At the DFT (PBEsol) level, MnAgCuSbS₄ (#82) (remark: doubtful: the cell and its end members may not have kept one structure) shows a formation energy referenced to the I4̄2m phases of Cu₂MnSbS₄ and Ag₂MnSbS₄ of -4.623 meV atom⁻¹.